First-principles data

- Rb2TeO3 (P321): HISS (remark: without LO-TO splitting) highest-frequency Γ mode without LO–TO splitting 826 cm^-1
- Ca$_{2}$ScTaO$_{6}$ (#148): SevenNet-0 (machine-learned potential) (remark: without LO-TO splitting) highest-frequency Γ mode without LO–TO splitting 792 cm^-1
- FeSi2 (I4/mcm): r2SCAN (remark: not the ground state; without LO-TO splitting) highest-frequency Γ mode without LO–TO splitting 428 cm^-1
- LaNiRuSi$_{2}$ (#119), using the LaNiRuGe$_{2}$ cell parameters: PBEsol (remark: without LO-TO splitting) highest-frequency Γ mode without LO–TO splitting 370 cm^-1
- Ti$_{3}$Sn (#221), (001)-plane biaxial strain: +0.8%: BEEF-vdW (remark: without LO-TO splitting) highest-frequency Γ mode without LO–TO splitting 248 cm^-1
- La$_{3}$RuZn$_{2}$ (#123): MACE-MPA-0 (machine-learned potential) (remark: without LO-TO splitting) highest-frequency Γ mode without LO–TO splitting 108 cm^-1
- TiOs$_{2}$Sn (#225), using the TiOs$_{2}$Ge cell parameters: HISS (remark: without LO-TO splitting) highest-frequency Γ mode without LO–TO splitting 307 cm^-1
- Ga$_{4}$AsPSb$_{2}$ (#82): PBEsol (remark: without LO-TO splitting) highest-frequency Γ mode without LO–TO splitting 340 cm^-1
- indium(III) phosphate (#65), under +5.4% shear between [010] and [100]: HSE06 (remark: without LO-TO splitting) highest-frequency Γ mode without LO–TO splitting 894 cm^-1
- RbYS2 (P63/mmc): r2SCAN (remark: without LO-TO splitting) highest-frequency Γ mode without LO–TO splitting 313 cm^-1
- AsF3 (Pna21): r2SCAN+D3(BJ) (remark: without LO-TO splitting) highest-frequency Γ mode without LO–TO splitting 707 cm^-1
- H$_{2}$Mg$_{2}$O$_{3}$ (#164): HSE06+D3(BJ) (remark: without LO-TO splitting) highest-frequency Γ mode without LO–TO splitting 3955 cm^-1
- CaYZn$_{4}$ (#71): PBEsol (remark: without LO-TO splitting) highest-frequency Γ mode without LO–TO splitting 213 cm^-1
- CsK2Br3 (Immm), at 4 GPa: r2SCAN (remark: without LO-TO splitting) highest-frequency Γ mode without LO–TO splitting 167 cm^-1
- C15 TaV2 (Fd-3m): r2SCAN (remark: without LO-TO splitting) highest-frequency Γ mode without LO–TO splitting 366 cm^-1
- CsLiCdS2 (P3m1): PBEsol (remark: without LO-TO splitting) highest-frequency Γ mode without LO–TO splitting 322 cm^-1
- RhAgCu4 (P4/mmm): PET-OMAD-S (machine-learned potential) (remark: without LO-TO splitting) highest-frequency Γ mode without LO–TO splitting 250 cm^-1
- Ir$_{5}$Ni (#123), (110)-plane biaxial strain: +1%: PBEsol (remark: without LO-TO splitting) highest-frequency Γ mode without LO–TO splitting 242 cm^-1
- Co$_{2}$Al$_{2}$PbSi (#74), using the Co$_{2}$Al$_{2}$SiGe cell parameters: PBEsol (remark: without LO-TO splitting) highest-frequency Γ mode without LO–TO splitting 475 cm^-1
- Cd$_{3}$Hg$_{3}$Se$_{2}$Te$_{4}$ (#8), under uniaxial strain of +2.4% in the [010] direction, other dimensions fixed: PET-MAD-S 1.6 (machine-learned potential) (remark: without LO-TO splitting) highest-frequency Γ mode without LO–TO splitting 162 cm^-1
- ScRu2P2 (I4/mmm): PBEsol (remark: without LO-TO splitting) highest-frequency Γ mode without LO–TO splitting 517 cm^-1
- ZrAuAl (#194): HSE06 (remark: without LO-TO splitting) highest-frequency Γ mode without LO–TO splitting 335 cm^-1
- ZrAuZnSn (Pmmm): PET-OMat-S (machine-learned potential) (remark: without LO-TO splitting) highest-frequency Γ mode without LO–TO splitting 206 cm^-1
- β-barium fluorozirconate, +3% (001) biaxial strain, out-of-plane dimension fixed: r2SCAN (remark: without LO-TO splitting) highest-frequency Γ mode without LO–TO splitting 532 cm^-1
- VZrCN (R3m): HSE06 (remark: without LO-TO splitting) highest-frequency Γ mode without LO–TO splitting 682 cm^-1
- In$_{8}$SnPb (#12): PBEsol (remark: without LO-TO splitting) highest-frequency Γ mode without LO–TO splitting 113 cm^-1
- Sc2HfSe4 (Cmmm): PET-OMat-S (machine-learned potential) (remark: without LO-TO splitting) highest-frequency Γ mode without LO–TO splitting 257 cm^-1
- BaCa2MgO (P4/mmm), on the lattice of BaSr2MgO: MACE-MPA-0 (machine-learned potential) (remark: without LO-TO splitting) highest-frequency Γ mode without LO–TO splitting 187 cm^-1
- Cu$_{2}$CaGeSe$_{4}$ (#121): PBEsol (remark: without LO-TO splitting) highest-frequency Γ mode without LO–TO splitting 268 cm^-1
- Ti3In3Al2 (P-62m): SevenNet-l3i5 (machine-learned potential) (remark: without LO-TO splitting) highest-frequency Γ mode without LO–TO splitting 293 cm^-1
- TaVCo$_{2}$Sb$_{2}$ (#115): MACE-MPA-0 (machine-learned potential) (remark: without LO-TO splitting) highest-frequency Γ mode without LO–TO splitting 227 cm^-1
- LaPdNi$_{4}$ (#65): r2SCAN (remark: without LO-TO splitting) highest-frequency Γ mode without LO–TO splitting 287 cm^-1